formula  space group  theory  band gap by PBE0 [eV]
Hf3SnO8  P1  PBE0  6.10